Ge3 Mg1 O6 (P312) (temperature: 300) was studied in Boltzmann equation in r2SCAN, where its isotropic average of the lattice thermal conductivity at 300 K at the r2SCAN level equals 31.1 W/(m·K), its lowest directional κ$_{L}$ at 300 K (r2SCAN, phonon BTE) equals 22.61 W/(m·K), its r2SCAN Boltzmann-transport lattice thermal conductivity anisotropy (highest/lowest direction) at 300 K equals 1.56, its average phonon linewidth-to-frequency ratio at 300 K from the Boltzmann transport equation with r2SCAN equals 0.81 % and its wave-like tunneling fraction of the lattice thermal conductivity at 300 K from the Boltzmann transport equation with r2SCAN equals 0.55 %. Al1 Co2 Pr2 (C2/c) (double counting: fixed, bands: r2scan, kelvin: 600, wavelength: 5000) was studied in r2SCAN+DMFT at 600 K with a fixed double counting (remark: 4f levels left out), where its paramagnetic gap from the DMFT optics calculation equals 0.0 eV, its 5000 nm optical reflectivity within DMFT equals 82 %, its DMFT absorption coefficient at 5000 nm equals 25.2 per μm, its DMFT optical conductivity integrated up to 0.5 eV, normalized to the band-structure value equals 101 %, its solar absorptance α$_{s}$ of a planar surface (DMFT) equals 35 % and its visible light transmittance of a 10 nm metal film (DMFT) equals 18 %. ordered TiNI$_{0.5}$Cl$_{0.5}$ (Pmma) was studied in r2SCAN+rVV10, where its crystallographic density D$_{x}$ equals 3.59 g/cm3 and its E$_{coh}$ per atom equals 5.29 eV/atom. Ca1 O11 V4(100) (C2/m) was studied in DFT-r2SCAN, where its surface energy γ equals 0.28 J m-2. Li3SnSb3Te6Se (R3) was studied in DFT-r2SCAN, where its E$_{f}$ equals -0.50 eV/atom. GeSe (Cmc21) was studied in r2SCAN+D4, where its crystallographic density D$_{x}$ equals 5.20 g/cm3 and its E$_{compound}$ − E$_{competing}$ phases equals 25 meV per atom. In the lab, GeSe (orthorhombic, Pnma) shows a density of 5.6 g/cm³ (298 K). Within DFT-r2SCAN, F1 K1 O4 Sc1 V1 (Pna2$_{1}$) (temperature: 300) is found to have a 4-phonon to total scattering rate ratio for heat-carrying modes (phonon BTE, r2SCAN, 300 K) of 18.1 % and a phonon mean free path at 50% cumulative lattice thermal conductivity at 300 K (BTE, r2SCAN) of 5.5 nm. Within DFT-r2SCAN, TaMoRe2 (Fm-3m) is found to have a bulk modulus B of 312 GPa. Within DFT-r2SCAN, Sr2HfGeO6 (I4/m) is found to have a net magnetization of 0.00 μB per atom. Ti3MoN4 (Pm-3m) was studied in DFT-r2SCAN, where its crystallographic density D$_{x}$ equals 6.37 g/cm3, its E$_{compound}$ − E$_{competing}$ phases equals 95 meV per atom, its E$_{coh}$ per atom equals 6.35 eV/atom and its electronic density of states at the Fermi level N(E$_{F}$) equals 0.56 per eV per atom. Within DFT-r2SCAN, Ba1 Ga2 Si4(011) (Fddd) is found to have a surface energy γ of 0.67 J m-2. Within HSE06+D3, Cu2 Te2 V1 (P-3m1) is found to have an average volume per atom of 19.7 Å^3/atom. Within DFT-HSE06, Ga2 Mg1 O6 Sn1 (R3) is found to have an E$_{f}$ of -2.02 eV/atom. As4 Os1 (P2$_{1}$/c) (carriers: electrons) was studied in DFT-HSE06, where its HSE06 conduction-band effective mass in the light-mass direction equals 0.28 m_0, its m$_{e}$* (HSE06, heaviest direction) equals 0.62 m_0, its assured electron density-of-states effective mass (HSE06) equals 0.35 m_0, its HSE06 conduction-band complexity factor equals 1, its assured Fermi surface complexity factor for electrons from HSE06 equals 1 and its minimum vertical separation between the two lowest conduction bands near the CBM (HSE06) equals 1.07 eV. Bi1 K1 O6 Ti2 (R3) was studied in DD-RSH-CAM with spin-orbit coupling, where its theoretical E$_{gap}$ equals 4.71 eV. In the lab, K0.5Bi0.5TiO3 (alloy, P4mm) shows an optical gap of 3.01 eV (ceramic, direct, (αhν)^2 plot, UV-visible Tauc plot). La1 Rh1 S3 (Pnma) (carriers: holes, per-atom: 0.1) was studied in DFT-r2SCAN, where its superconducting critical temperature T$_{c}$ at a hole concentration of 0.1 per atom in r2SCAN equals 0.2 K, its superconducting T$_{c}$ from an anisotropic r2SCAN calculation at a hole concentration of 0.1 per atom equals 0.1 K, its electron-phonon coupling strength calculated with r2SCAN at a hole concentration of 0.1 per atom equals 0.32 and its r2SCAN ω$_{ln}$ for hole doping of 0.1 per atom equals 19.6 meV. In2 O3 (P4$_{2}$cm) (no spin) was studied in DFT-r2SCAN, where its crystallographic density D$_{x}$ equals 7.01 g/cm3 and its E$_{coh}$ per atom equals 4.45 eV/atom. Experiment gives In2 O3 (Ia-3) a cohesive energy of 4.46 eV per atom (heats of formation). Experiment gives In2 O3 (phase not stated) a density of 7.179 g/cm³ (cubic). Within DFT-r2SCAN, Ba1 La2 Mn3 Sn3 (P4/nmm) (remark: the magnetic order is undecided) is found to have a net magnetization of 0.00 μB per atom. Within DFT-r2SCAN, K2 O6 Te1 Ti1 (Fm-3m) is found to have an energy of the next band above the CBM at the same k-point, relative to the CBM of 0.93 eV, a smallest energy separation to the next band among states near the valence band maximum of 0.00 eV, a lowest hole effective mass in any crystal direction of 1.86 m_0, a hole effective mass in the heaviest direction of 1.86 m_0, an abs(E$_{v}$↑ − E$_{v}$↓) of 0.00 eV and a separation ΔE between the top valence band and the next lower band at the hole band edge of 0.00 eV. Within DFT-r2SCAN, Mo1 N4 Sc2 (Fd-3m) (temperature: 300) is found to have a κ$_{L}$ along c at 300 K (r2SCAN-BTE) of 16.38 W/(m·K). Al16 Ba8 O31 (P312) was studied in DFT-r2SCAN, where its net magnetization equals 0.00 μB per atom. Within DD-RSH-CAM with spin-orbit coupling, ordered CdSe$_{0.25}$S$_{0.75}$ (P-43m) is found to have an offset of the lowest direct gap above the band gap calculated with DD-RSH-CAM of 0.00 eV. Na5Ba4SrMg5Ga5Se20 (P1) was studied in r2SCAN, of the electrons alone, at long wavelengths, where its birefringence Δn equals 0.065 and its refractive index (RI) equals 2.228. Within DFT-r2SCAN, Mg1 N3 Ti2 (P-3m1) is found to have a modulus of rigidity of 182 GPa and an elastic modulus of 436 GPa. MgCu2HgSn2 (P-4m2) was studied in DFT-r2SCAN, where its bulk modulus B equals 73 GPa. Within DFT-HSE06, B4 Ba1 Hf2 O12 Pb1 (R32) is found to have a theoretical E$_{gap}$ of 5.79 eV. Within DFT-r2SCAN, Ag8 In4 La1 (I4/mcm) is found to have a crystallographic density D$_{x}$ of 8.72 g/cm3, an E$_{compound}$ − E$_{competing}$ phases of 47 meV per atom, an E$_{coh}$ per atom of 2.96 eV/atom and an electronic density of states at the Fermi level N(E$_{F}$) of 0.45 per eV per atom. Li2HfTaIrPtGa2 (R3m) was studied in DFT-HSE06, where its net magnetization equals 0.00 μB per atom. Within a fit to the RPA's screening (on r2SCAN's bands), HfGe4S6 (R3c) is found to have an inverse screening length of 1.25 Å⁻¹. Within DFT-r2SCAN, As1 La1 Na1 O2 Ru1 Te1 Th1(001) (P4/nmm) is found to have a work function φ of 1.53 eV. Within r2SCAN+U, Nb1 O4 V1 (I4$_{1}$md) is found to have a bulk modulus B of 222 GPa. Within HSE06, of the electrons alone, at long wavelengths, B2 Cu2 K1 S6 Sc1 (P-3) is found to have a birefringence Δn of 0.614 and a refractive index (RI) of 2.143.